First-principles data

* B4C (Cm, No. 8), element: C: r²SCAN mean screening shift of C 1s 0.13 eV